Calculated properties

When an O atom (bonded to 1 Ga and 2 Zn; 3.15 Å from the defect) at interstitial H (charge -1; as H on metal; nearest metals Zn at 1.6 Å, Ga at 1.9 Å, Ga at 2.9 Å, Ga at 2.9 Å and Ga at 3.0 Å) in non-crystalline Ga-Zn oxide of metal composition Ga:Zn = 2:1 is calculated with r2SCAN (remark: such values missed their lab check; a learned potential made the glass; usually not the lowest form at this charge), the quadrupole coupling C_Q of ¹⁷O is 4.73 MHz and the field-gradient asymmetry η is 0.54.
We ran transition-state theory on HSE06-D3(BJ)//r²SCAN+rVV10 on the etch step CF3I(g) → CF3 (on 1 O) + I (on 1 Al), with the surface's O-Al and O-Al formed (CF3I breaking its C-I bond) on adsorbate-free (0001) surface of alpha-phase Al2O3 (simulation cell of 1.37 nm²) (remark: not checked against measurements; the saddle may be that of another motion) and found that its log10 of the rate of crossing the barrier in s⁻¹ (from the gas at 1 Torr, per free site, 25 °C) is -23.0, its log10 of the rate of crossing the barrier in s⁻¹ (from the gas at 1 Torr, per free site, 250 °C) is -12.5, its log10 of the rate of crossing the barrier in s⁻¹ (from the gas at 1 Torr, per free site, 600 °C) is -6.7, its log10 of the rate constant of crossing the barrier in s⁻¹ (from the adsorbed state, 25 °C) is -22.9, its log10 of the rate constant of crossing the barrier in s⁻¹ (from the adsorbed state, 250 °C) is -7.6 and its log10 of the rate constant of crossing the barrier in s⁻¹ (from the adsorbed state, 600 °C) is 0.5.
We ran harmonic transition-state theory on RPBE//rev-vdW-DF2 on RuCl2(CO)3* dissociation to RuCl2(CO)2* and CO* on the Al-terminated RuAl(100) surface at a precoverage of 3.7 Cl nm⁻² (in-plane cell area 1.07 nm²) (remark: the search may have missed a lower arrangement of the layer; may be too fast, as any rise to the separated fragments isn't counted) and found that its log10 of the forward rate constant in s⁻¹ (200 °C) is -2.0, its log10 of the forward rate constant in s⁻¹ (300 °C) is 0.4, its log10 of the forward rate constant in s⁻¹ (400 °C) is 2.1 and its log10 of the reaction probability per collision from the gas (300 °C, if the layer doesn't block it) is -0.1.
When a Ga atom (bonded to 4 O; to 5 O without the defect; 2.20 Å from the defect) at an O vacancy (charge +2; the missing O was bonded to 2 In and 2 Ga; nearest metals Ga at 2.2 Å, In at 2.4 Å, In at 2.5 Å, Ga at 3.0 Å and Ga at 3.3 Å) in amorphous In-Ga-Zn-O (In:Ga:Zn = 2:3:1) is calculated with LAK on r²SCAN geometries (remark: such values missed their lab check; a learned potential made the glass), the quadrupole coupling C_Q of ⁷¹Ga is -14.2 MHz.
We ran r2SCAN on F trapped at a vacancy of C in ZrC [Fm-3m] (remark: not checked against measurements) and found that its log10 of the vacancies per host atom needed to trap half of the F (100 °C) is -56.5, its log10 of the vacancies per host atom needed to trap half of the F (400 °C) is -30.9 and its log10 of the vacancies per host atom needed to trap half of the F (800 °C) is -19.0.
We ran DD-PBE0 on HSE06 geometries on Nb on Zr's site next to interstitial F in monoclinic ZrO2 [P21/c] (charge -1, spin 1/2, about C1 symmetry, nucleus: Nb with 7 O at 1.97 to 2.39 Å, part of the defect and with the most spin) (remark: transition-metal guests' couplings missed their lab check; much of the isotropic part may be the PAW potential's error; the PAW potential put a test molecule's isotropic part far off; the orbital term is left out, and may be large) and found that its isotropic ⁹³Nb hyperfine coupling a is -183 MHz.
When the reaction O-Mn(iPr-amd)* + N2H4 → O-Mn(NHNH2)* + HiPr-amd (co-reactant's ligand exchange; following O-H* + Mn(iPr-amd)2 → O-Mn(iPr-amd)* + HiPr-amd; the grafted Mn is bonded to one O and one OH of the surface; iPr-amd = N,N'-diisopropylacetamidinato) on alpha-cristobalite SiO2 (101) surface, single silanol coverage 4.9 /nm² (A = 1.63 nm² per surface cell) is calculated with r²SCAN+rVV10, the H-N distance at the transition state (a bond that the reaction forms) is 1.29 Å, the Mn-N distance at the transition state (a bond that the reaction forms) is 2.11 Å, the N-H distance at the transition state (a bond that the reaction breaks) is 1.29 Å, the Mn-N distance at the transition state (a bond that the reaction breaks, shorter of two) is 2.06 Å, the Mn-N distance at the transition state (a bond that the reaction breaks, longer of two) is 3.06 Å and the lower bound on the transition state's imaginary frequency is 914 cm-1.
When Tc on Ga's site in zinc-blende GaAs [F-43m] (net spin 1 μB at charge +1 and 0 μB at charge 0) is calculated with DD-r²SCAN (remark: such values missed their lab check), the relaxation energy (charge +1, from the geometry of charge 0) is 0.07 eV, the Huang Rhys factor (charge +1, from the geometry of charge 0) is 3.0, the effective phonon energy (charge +1, along the +1/0 configuration coordinate) is 20 meV, the relaxation energy (charge 0, from the geometry of charge +1) is 0.07 eV, the Huang Rhys factor (charge 0, from the geometry of charge +1) is 3.0 and the effective phonon energy (charge 0, along the +1/0 configuration coordinate) is 21 meV.
We ran HISS on interstitial hydrogen near the interface between amorphous SiO2 and monolayer MoS2 (0.4 Å from interface 1 on the monolayer MoS2 side, q = +1: bonded to 1 O, q = -1: bonded to 1 S) (remark: one site in one model; includes a wider rearrangement of the stack; its depth differs with its charge; the same calculation in HSE06 missed its lab check) and found that its transition level above valence band of monolayer MoS2 (+1/0) is 1.68 eV.
When the etch step (*AsH)(*Cl)InCl2 → the surface without it + InCl3(g) (InCl3 leaving; once the site has reacted with 3 HCl) on clean InAs(110) surface (surface area of 1.57 nm² per cell) is calculated with RPBE//r²SCAN+rVV10 (remark: not checked against measurements), the reaction energy (to the separated products) is 0.65 eV and the desorption energy of the gaseous product is 0.65 eV.
When the reaction P=O + HCl → P(Cl)-OH of one molecule with one P=O bond in amorphous Si28B6P4O75 (BPSG, 3 B : 2 P : 14 Si) (at one 1.45 Å bond picked for a low transition state, with the attacked P bonded to 4 O, and the double bond's O to 1 P, in the product) is calculated with r²SCAN+rVV10 (remark: the glass is a bond-switching model), the distance from the attacked P to the double bond's O is 1.58 Å, the distance from the attacked P to the molecule's Cl is 2.21 Å, the distance from the molecule's Cl to the transferred H is 3.57 Å and the distance from the double bond's O to the transferred H is 0.98 Å.
When a surface Cu atom (bonded to 9 Cu, and to N of the adsorbate; 0.1 Å above the adsorbate-free surface's top heavy atom; one of 2 alike) beside the adsorbed product of the step N2H4 → NHNH2* + H* (N2H4 dissociates at a bond to H) on bare Cu(111) (coverage 1.14 per nm²) is calculated with r²SCAN on r²SCAN+rVV10 geometries (remark: the product may have lower forms), the Bader charge of Cu (ground state) is 0.17 e, the Bader charge of Cu (with the core hole, counting its charge) is 0.67 e and the range of the initial-state Cu 2p3/2 shifts over the like atoms (highest less lowest) is 0.12 eV.
We ran rev-vdW-DF2 on a SiHCl2 adsorbate on Si-terminated CoSi2(111) bearing 5.4 Co atoms nm⁻² (in-plane cell area 1.12 nm²) and found that its shortest bond from adsorbate Cl to surface Co is 2.33 Å, its shortest bond from adsorbate Si to surface Co is 2.24 Å, its shortest bond from adsorbate Si to surface Si is 2.79 Å, its shortest bond from adsorbate H to surface Co is 1.61 Å, its Cl-Si bond length within the adsorbate is 2.22 Å and its Si-H bond length within the adsorbate is 1.69 Å.
When interstitial H in amorphous SnO2 (156-atom sample no. 1) is calculated with r2SCAN (remark: a learned potential made the glass; the activation energy is too high, to judge by measurements on In-Ga-Zn oxides), the long-range migration barrier from the deepest site (charge +1) is 1.32 eV.
We ran r²SCAN+rVV10//rev-vdW-DF2 on the reaction RuO(EtCp)* → Ru(EtCp)* + O* on Ru(10-15) precovered with 11.8 O per nm² (in-plane cell area 1.35 nm²) (remark: the same calculation in rev-vdW-DF2 missed its lab check on clean surfaces' barriers; the layer rearranges into a higher form than its reference, and a lower one may exist; the search may have missed a lower arrangement of the layer; it binds differently on the clean surface) and found that its energy of the transition state less that on the clean surface, both relative to the gas is 3.54 eV.
When gaseous CoCp(thf) (name: (cyclopentadienyl)(tetrahydrofuran)cobalt) is calculated with ωB97M-V//ωB97X-D3(BJ), the change in the cation's energy on relaxing from the neutral's geometry is -0.13 eV.
When the gas-phase protonolysis TS for SiH2I2 + CH3C(O)OH → SiH2IOC(CH3)(O) + HI (singlet PES) is calculated with ωB97X-D3(BJ), the Si-I distance (breaking bond) is 2.64 Å, the Si-I Mayer bond order (breaking bond) is 0.81, the H-O distance (breaking bond) is 1.00 Å, the H-O Mayer bond order (breaking bond) is 0.83, the Si-O distance (forming bond) is 1.86 Å and the Si-O Mayer bond order (forming bond) is 0.65.
We ran r²SCAN with a full core hole on an O atom (of a hydroxyl; neighbours Ga at 1.91 Å (which has 5 O), In at 2.32 Å (6 O); H at 0.973 Å; 0.97 Å from the defect) at interstitial H (charge +1; as a hydroxyl; nearest metals Ga at 2.4 Å, In at 2.7 Å, Ga at 2.8 Å, Ga at 3.0 Å and In at 3.2 Å) in amorphous In-Ga oxide (In:Ga = 2:1) (1 eV broadening, energy scale calibrated to ZnO's measured peak) (remark: not checked against measurements; a learned potential made the glass) and found that its peak cross-section of the O K-edge absorption (1st of 2 peaks) is 1.76 Mb and its peak cross-section of the O K-edge absorption (2nd of 2 peaks) is 0.83 Mb.
When HF-induced cleavage of the Si-C bond of SiF3-C2H5 in water (cluster model of an as-deposited or plasma-treated low-k film) (explicit solvation by 3 further H2O, 1 mol dm⁻³ etchant, by an associative mechanism) is calculated with DLPNO-CCSD(T)/CBS//B3LYP-D4 plus ωB97M-V/SMD solvation (remark: this method missed its lab check), the Gibbs energy barrier at 25 °C (largest rise from the reactants or any minimum reached first) is 145.7 kJ/mol and the log10 of the Eyring rate per bond in s⁻¹ (25 °C, 1 mol/L of etchant) is -12.7.
When an ordered monolayer of the phosphonic acid C8H19O3P (R-PO(OH)2 → RPO3H* + H*, R = octyl, H* on a surface anion) on pristine (010) surface of β-Ga2O3 (areal density 2.91 nm⁻², 2-molecule supercell) is calculated with rev-vdW-DF2 (remark: protons moved, so the layer isn't quite the equation's product; includes a rearrangement of the surface), the number of gauche bonds in the tails is 0 per cell, the mean number of bonds to the surface is 2.5 per molecule and the mean bond length from the molecule's O to the surface's Ga is 2.00 Å.
We ran r2SCAN on an ordered alloy formed by replacing 1 out of every 16 Mo atoms with Rh in Mo [Im-3m, no. 229] (uncharged Mo15Rh ordered cell, symmetry Pm-3m, pulled along [100] under uniaxial stress) and found that its transverse strain (along [010], at 1% tensile strain) is -0.3 %, its transverse strain (along [010], at 2.5% tensile strain) is -0.7 %, its transverse strain (along [010], at 5% tensile strain) is -1.3 %, its transverse strain (along [010], at 7.5% tensile strain) is -2.0 %, its transverse strain (along [010], at 10% tensile strain) is -2.8 % and its transverse strain (along [010], at 11.2% tensile strain) is -3.2 %.
We ran r²SCAN-D4/SMD//B3LYP-D4 on the wet-etch step in which aqueous HF2⁻ breaks the Ta-O bond of the Ta2O5 cluster model TaO(OH)2-OTaO(OH)2 (2 additional explicit H₂O, etchant at 1 mol L⁻¹, path starting with binding of the new group at the metal center) (remark: this method missed its lab check; includes the metal's uptake of water; the metal may hold too few waters; forms with a further bridge, which can be much lower, were left out) and found that its Gibbs energy of the reactant complex relative to the separated reactants (25 °C) is -51.5 kJ/mol, its Gibbs energy of the first intermediate relative to the separated reactants (with the bond whole and a new group other than water on the metal, 25 °C) is -103.8 kJ/mol, its Gibbs energy of the second transition state relative to the separated reactants (Ta-F forms, 25 °C) is -94.0 kJ/mol, its Gibbs energy of the second intermediate relative to the separated reactants (with the bond whole and a new group other than water on the metal, 25 °C) is -148.3 kJ/mol, its Gibbs energy of the third transition state relative to the separated reactants (Ta-O breaks, 25 °C) is -81.3 kJ/mol and its Gibbs energy of the product complex relative to the separated reactants (25 °C) is -106.3 kJ/mol.
We ran r²SCAN+rVV10 with PBEsol's Born charges and ε∞ on (Sc, Li) co-doped rutile TiO2 (1 Ti-site Sc and 1 interstitial Li in 16 f.u.) (stress-free P1 phase, most stable arrangement tested, ideal rutile frame with a ≤ b, single-domain state at fixed strain and 0 K) (remark: this method missed its lab check; the rutile cell can't hold a distortion that may lower it; undoped rutile TiO2 comes out much too soft) and found that its lowest principal static permittivity is 127, its middle principal static permittivity is 156 and its highest principal static permittivity is 205.
We ran rev-vdW-DF2 on Pt(PF3)3 adsorbed on Pt(111) (remark: this method missed its lab check; some starts fell apart, so it may be short-lived) and found that its formation energy (against Pt(s), HF(g), PH3(g) and H2(g)) is -7.32 eV.